First-principles data

| crystal | system | functional | remark | result |
|---|---|---|---|---|
| zinc blende AlN with Ca on 12.5% of the cation sites and Ti on 12.5% of the cation sites | stress-free, one quasi-random Al36Ca6Ti6N48 cell | r2SCAN | the same calculation in HSE06 missed its lab check | calculated band gap (counting any defect levels) 1.87 eV |
| rutile TiO₂ | film orientation: (001), biaxial strain: -3%, SG: P42/mnm | LDA | not checked against measurements | calculated band gap 1.87 eV |
| rock salt AlN with Y on 41.7% of the cation sites | stress-free, one quasi-random Al28Y20N48 cell | HSE06 on r2SCAN+rVV10 geometries | this method missed its lab check | calculated band gap (counting any defect levels) 2.58 eV |
| perovskite modification of LaAlO₃ | film orientation: (111), biaxial strain: 0%, SG: C2/c | HSE06 on r2SCAN+rVV10 geometries | not checked against measurements; its symmetry isn't settled | calculated band gap 5.15 eV |
| wurtzite AlN with Y on 16.7% of the cation sites, with the dopants filling adjacent basal planes in turn | stress-free, Al40Y8N48 cell, lowest unconstrained path found for polarization reversal in 48 formula units | HSE06 on r2SCAN+rVV10 geometries | - | calculated band gap (at the transition state) 4.03 eV |
| polar o-HfO₂ with 12.5% of the cations replaced by Gd and 3.12% of the O sites left vacant as compensation | unstressed, disorder represented by a single Hf₂₈Gd₄O₆₂ quasirandom cell | HSE06 on r2SCAN+rVV10 geometries | not checked against measurements; 4f levels left out | calculated band gap (counting any defect levels) 5.38 eV |
| B-substituted wurtzite Al₀.₆₇Sc₀.₃₃N (2.08% cation-site substitution) | zero external stress, single Al₃₁Sc₁₆BN₄₈ SQS cell, lowest-lying free (unconstrained) switching path found, 48-f.u. cell | HSE06 on r2SCAN+rVV10 geometries | - | calculated band gap (at the transition state) 4.00 eV |
| tetragonal P42/nmc ZrO₂ with Ce substituting 12.5% of the cations | unstressed, disorder represented by a single Zr₂₈Ce₄O₆₄ quasirandom cell | HSE06 | not checked against measurements | calculated band gap (counting any defect levels) 4.24 eV |
| layered hexagonal (held flat) GaN with La on 8.33% of the cation sites | clamped to the wurtzite phase's (0001) plane at -2% biaxial strain, one quasi-random Ga44La4N48 cell | HSE06 on r2SCAN+rVV10 geometries | this method missed its lab check | calculated band gap (counting any defect levels) 2.26 eV |
| rs-GaN doped with 2.08 cation% Mg and 2.08 anion% O | unstressed, disorder represented by a single Ga₄₇MgN₄₇O quasirandom cell | LDA | the same calculation in HSE06 missed its lab check | calculated band gap (counting any defect levels) 0.66 eV |
| Sc-doped monoclinic Hf₀.₅Zr₀.₅O₂ (P21/c) with Sc on 12.5% of cation sites and charge-compensating vacancies on 3.12% of O sites | polar-phase (001) in-plane lattice, ε_∥ = -2%, this phase in its lowest-energy epitaxial orientation, single quasirandom Hf₁₄Zr₁₄Sc₄O₆₂ supercell | PBEsol | not checked against measurements | calculated band gap (counting any defect levels) 3.55 eV |
| wurtzite AlN with La on 16.7% of the cation sites | (0001) film at +3% biaxial strain, one quasi-random Al40La8N48 cell | r2SCAN | the same calculation in HSE06 missed its lab check | calculated band gap (counting any defect levels) 2.75 eV |
| two-layer HfSe₂ with antiparallel alignment and atomic planes ordered AbC AcB from bottom to top | biaxial strain ε = -4%, site order: bottom to top, uppercase = anion | HSE06 on r2SCAN+rVV10 geometries | not checked against measurements | calculated band gap 0.56 eV |
| Gd-doped tetragonal (P42/nmc) Hf₀.₅Zr₀.₅O₂ with Gd on 6.25% of cation sites and compensating vacancies on 1.56% of O sites | polar-phase (001) in-plane lattice, ε_∥ = +3%, this phase in its lowest-energy epitaxial orientation, single quasirandom Hf₁₅Zr₁₅Gd₂O₆₃ supercell | HSE06 on r2SCAN+rVV10 geometries | not checked against measurements; the tetragonal cell is distorted, and is tetragonal only on average; 4f levels left out | calculated band gap (counting any defect levels) 5.50 eV |
| antipolar Pbca phase of ZrO₂ with Ni substituted on 6.25% of the cation sites and 3.12% of the O sites vacant for charge compensation | unstressed, disorder represented by a single Zr₃₀Ni₂O₆₂ quasirandom cell | PBEsol | not checked against measurements | calculated band gap (counting any defect levels) 1.00 eV |
| rutile TiO2 with 2 Al for Ti and 1 O vacancy in 16 formula units | lowest arrangement found, (110) film clamped to the lattice of MoO2, space group P1 | LDA | not checked against measurements; the rutile cell can't hold a distortion that may lower it; for one orientation of the dopants | calculated band gap 2.02 eV |